Task: estimate the r2SCAN+rVV10 result for the band of the bend of NH bonded to three Al (the 2nd highest in wavenumber of 3 such; one mode per cell) at the reacting site after the step N-H* + HfCl4 → N-HfCl3* + HCl on AlN(101̄0) surface with each top-layer Al capped by one NH₂ and each top-layer N by one H (0.9 nm² cell) (remark: not checked against measurements; noisy force constants; the product may have lower forms).
Answer: integrated IR absorption intensity per cell, polarised along the surface normal 3.6 km/mol

Q: What does RPBE//rev-vdW-DF2 give for SiH₂I(a) → SiH₂(a) + I(a) on the (110) face of CsCl-prototype RuSi terminated by both Ru and Si (remark: no saddle was found on the path)?
A: The Ea along the proposed path (from the adsorbed reactant) is 0.13 eV.

Q: What does LAK + Boltzmann transport with a constant mean free path give for orthorhombic La₄C₂Br₅ (Immm, #71) (r2SCAN structure, axes a < b < c) (remark: the same calculation in r2SCAN missed its lab check; without dispersion, so weakly bound layers or chains may lie too far apart; may not be converged; so anisotropic that a polycrystal's value can lie far from the mean; numerically unsure, as it hardly conducts in one direction)?
A: The apparent Hall density at T = 295 K based on the magnitude of the average RH is 0.428 ×10²² cm⁻³.

Task: estimate the CCSD(T)//ωB97X-D3(BJ) result for the electron-induced dipolar dissociation of gaseous CrOF₂ into O⁻ and CrF₂⁺ (remark: not checked against measurements; some of this molecule's thresholds have a large triples correction).
Answer: Eth (thermochemical, 0 K) 13.59 eV

Q: What does PW6B95-D3(BJ)//ωB97X-D3(BJ) give for the reactant complex of the gas-phase ligand exchange Ru(C2H5)Cp(CO)2 + Al(CH3)3 → Ru(CH3)Cp(CO)2 + Al(C2H5)(CH3)2 (singlet) (remark: not checked against measurements)?
A: The ΔH(298 K) relative to separated reactants is -25.3 kJ/mol.

Q: What does r2SCAN-D4//ωB97X-D3(BJ) give for the gas-phase dissociative ionization e⁻ + IrCp(CO)(PMe3) → IrCp(PMe3) + CO⁺ + 2 e⁻ (remark: not checked against measurements)?
A: The Eth (thermochemical, 0 K) is 17.20 eV.

Q: What does PBEsol give for the Σ31 (7-32)[11-2] symmetric tilt grain boundary in fcc Ir (remark: not checked against measurements)?
A: The work of separation into two free surfaces is 4.96 J/m2.

Q: What does r2SCAN+rVV10 give for the etch step *HfCl2 + *O + HF(g) + HF(g) → *HfCl2-F + *O-H + HF(g) (HF splitting its H-F bond over HfCl2 and O, with a second HF as the proton's relay) on chlorinated (1̄11) surface of monoclinic HfO₂, with 2.3 terminal and 6.9 bridging Cl per nm² (at a site where one Hf atom starts bonded to O at 1.98, O at 2.03, O at 2.06, O at 2.17, O at 2.31, Cl at 2.42, Cl at 2.73 Å, 1.31 nm² cell) (remark: not checked against measurements; a better way to the gas may need less; a higher saddle may lie on the way; includes the strain of a crowded layer)?
A: The overall activation barrier including product desorption (maximum energy increase from any state to a subsequent one) is 1.35 eV.

Task: estimate the optB88-vdW//r2SCAN+rVV10 result for bis(diethylamino)silane adsorbed on a full inhibitor layer of butanethiol (bound by BuSH → C4H9S* + ½ H2; 5.9 per nm²), less one molecule per cell, on pristine Mo(110) (1.54 nm² cell) (remark: not checked against measurements).
Answer: molecular ΔE_ads (negative for binding) -0.77 eV

Task: estimate the HSE06 on r2SCAN geometries result for an In atom (bonded to 5 O; 3.49 Å from the defect) at interstitial H (charge +1; as a hydroxyl; nearest metals Ga at 2.3 Å, In at 2.7 Å, In at 2.8 Å, Ga at 2.8 Å and In at 3.0 Å) in glassy InGaZnO₄ (remark: such values missed their lab check, which had only other elements; a learned potential made the glass).
Answer: ¹¹⁵In quadrupolar coupling constant C_Q -278 MHz

Task: estimate the r2SCAN+rVV10 result for a surface Ti atom (bonded to H and 8 Si, and to C of the adsorbate; level with the adsorbate-free surface's top heavy atom) beside reacted Pt(MeCp)Me3 (split into C3H9Pt (on Si and Ti) and C6H7 (on Ti)) on clean (001) face of TiSi₂ in the C54 structure (coverage 0.64 per nm²) (remark: the thin slab distorts; the surface is metastable, as it has a lower form; other products may be lower).
Answer: Ti-H bond distance 2.08 Å, minimum Ti–Si bond length 2.57 Å, largest bonded Ti–Si distance 2.98 Å and Ti–C bond length to the adsorbate 2.25 Å

Q: What does HSE06 on r2SCAN+rVV10 geometries give for polar orthorhombic ZrO₂ with both Ge substitution (3.12% of cation sites) and uncompensated O-site vacancies (3.12% of O sites) (stress-free, one quasi-random Zr31GeO62 cell, uniform polarization reversal with the polar and spacer layers swapping roles)?
A: The theoretical band gap (at the transition state) is 2.33 eV.

Task: estimate the HSE06 result for interstitial Cu in trigonal LiNbO₃ (remark: a lower state may be missing; a charge may not be stable; the carriers may be the host's own; a further charge may be stable; this method missed its lab check).
Answer: highest thermodynamically stable charge state 5 e

Task: estimate the transition-state theory on ωB97M-V//r2SCAN+rVV10 result for the reaction OMe* + BuSH → SBu* + MeOH (BuSH = butanethiol) on SiO₂(101) (α-cristobalite, OCH₃ coverage 4.9 nm⁻²) (1.63 nm² cell, gas at 10 Pa) (remark: r2SCAN+rVV10 missed its lab check on sticking probabilities).
Answer: Arrhenius activation energy at 250 °C, relative to the adsorbed state 2.00 eV, log10 of the first-order rate constant for reaction of the adsorbed species, in s⁻¹, at 250 °C -8.1, log10(k_−1/s⁻¹) for the reverse step at 250 °C -2.9 and log10 of the reaction probability at 250 °C -21.0

Q: What does rev-vdW-DF2 give for CH₃C(C)C(C)CH₃* dissociation into CH₃C(C)CCH₃* and C* on Ru(0001)?
A: The C–C separation in the transition state of the bond undergoing scission is 2.05 Å, the imaginary frequency of the transition state (magnitude, rigid slab) is 329 cm⁻¹, the net adsorbate charge at the transition state from Bader analysis is -1.07 e and the change in forward activation energy on including zero-point energy is -0.07 eV.

Task: estimate the B3LYP-D4/C-PCM result for the aqueous cleavage of the Si-O bond of Si(OH)3-OB(OH)2 (a cluster model of borosilicate glass) by water (helped by H3PO4) (3 further explicit waters, etchant at 1 mol/L, associative path) (remark: this method missed its lab check).
Answer: free-energy increase ΔG at 25 °C between the two states identified by ωB97M-V as setting the barrier 67.9 kJ/mol

Task: estimate the ωB97X-D3(BJ) result for the gas-phase reaction HfCl4 + HOSiH2OSiH2OH → Hf(OSiH2OSiH2OH)Cl3 + HCl (second reactant: a molecular model of a pair of neighbouring silanols; surface modeled: silica).
Answer: Hf–Cl bond distance (reacting bond, first reactant) 2.31 Å, BO_Mayer(Hf–Cl) of the reacting bond in reactant 1 1.17, Hf Hirshfeld charge (first reactant) 0.66 e, length of the reacting H–O bond in the second reactant 0.97 Å and H–O Mayer bond order in the second reactant (reacting bond) 0.93

Q: What does PBE0-D3(BJ)/SMD//B3LYP-D4 give for the aqueous cleavage of the Ge-O bond of Ge(GeH3)3-OH (a cluster model of germanium) by HF with H3O⁺ (3 further explicit waters, etchant at 1 mol/L, its parts already together, associative path) (remark: this method missed its lab check)?
A: The reactant-complex free energy at 25 °C, referenced to the free reactants is 1.9 kJ/mol, the free energy of TS1 (Ge–F formation with H transfer) relative to the isolated reactants at 25 °C is 20.3 kJ/mol, the Gibbs energy of the addition intermediate at 25 °C measured from the isolated reactants is 14.6 kJ/mol, the relative Gibbs energy of TS2 (Ge-O cleavage and H transfer, 25 °C, separated reactants = 0) is 14.7 kJ/mol and the Gibbs free energy change from the separated reactants to the product complex at 25 °C is -6.0 kJ/mol.

Task: estimate the scalar-relativistic Hartree-Fock result for a two-atom system of uncharged Sb and Pb in free space (lowest electronic state found, relative to the separate atoms) (remark: not checked against measurements).
Answer: interaction potential at an internuclear distance of 0.9 Å 586.9 eV, interaction potential at an internuclear distance of 1 Å 374.8 eV and interaction potential at an internuclear distance of 1.1 Å 240.1 eV

Task: estimate the r2SCAN+rVV10 result for GaN(0001) having three Ga–NH₂ and one Ga–NH₃ per four top-layer Ga atoms, with 2.9 Ga–NH₂ per nm² then converted to Ga–F (1.05 nm² cell) (remark: from a provisional projection; the polar slab has an unscreened field).
Answer: arithmetic mean of the F-Ga ICOHP over added F atoms bonded to 1 Ga -6.15 eV and avg. F-Ga bond order from ICOBI, added F on 1 Ga 0.54

Task: estimate the r2SCAN+rVV10 result for one Xe atom in hydrogenated amorphous carbon (a-C:H) with 36% H (modelled as C96H54) (at one cell's bottleneck, in a ring of 17 C atoms, centred 1.47 Å from the nearest atom of the undisturbed glass, closest contact Xe to H 2.27 Å, at the transition state) (remark: the glass is a bond-switching model).
Answer: maximum guest harmonic frequency in the frozen-host approximation 180 cm⁻¹ and 2nd highest harmonic frequency of the guest (host atoms fixed) 150 cm⁻¹

Q: What does r2SCAN give for Gaᵢ migration in c-Si (path: the lowest for long-range travel, charge +1) (remark: this method missed its lab check)?
A: The migration energy Em at ΔV/V0 = -1.5% (hydrostatic) is 1.345 eV, the migration energy Em at ΔV/V0 = +1.5% (hydrostatic) is 1.295 eV, the minimum hopping barrier among orientations at ε_biaxial = -2% in the (001) plane is 1.346 eV, the minimum hopping barrier among orientations at ε_biaxial = +2% in the (001) plane is 1.258 eV, the diffusion barrier for the most favourable orientation under uniaxial [110] loading, strain -1% is 1.277 eV and the diffusion barrier for the most favourable orientation under uniaxial [110] loading, strain +1% is 1.253 eV.

Q: What does PBE0-D3(BJ)//ωB97X-D3(BJ) give for the gas-phase dissociative electron attachment e⁻ + ZrCpCl2 → ZrCpCl + Cl⁻ (remark: not checked against measurements)?
A: The Eth (thermochemical, 0 K) is 1.54 eV.

Task: estimate the transition-state theory on r2SCAN+rVV10 (no better than guessing on published processes) result for the initial uptake of (1,3-cyclohexadiene)(p-cymene)ruthenium with no inhibitor on bare (001) face of TiSi₂ in the C54 structure versus a-SiO₂ with an areal OH density of 4.1 nm⁻² (precursor at 10 Pa) (remark: this method missed its lab check on sticking probabilities; first steps on ideal surfaces, not a film's selectivity; one patch of a glass that a learned potential made; the limits are for a further step that takes 1 s or no time; the slab has a lower form; this approach missed its lab check on selectivity; uptake on SiO2 may be too low; uptake on TiSi2(001) may be too high).
Answer: lower-bound estimate of the decadic logarithm of the uptake-rate ratio of TiSi₂(001) to SiO₂ at 150 °C 1.3, lower-bound estimate of the decadic logarithm of the uptake-rate ratio of TiSi₂(001) to SiO₂ at 250 °C 2.3, lower-bound estimate of the decadic logarithm of the uptake-rate ratio of TiSi₂(001) to SiO₂ at 350 °C 3.1, log10(r_TiSi₂(001)/r_SiO₂) upper bound (150 °C) 7.1, log10(r_TiSi₂(001)/r_SiO₂) upper bound (250 °C) 9.6 and log10(r_TiSi₂(001)/r_SiO₂) upper bound (350 °C) 11.3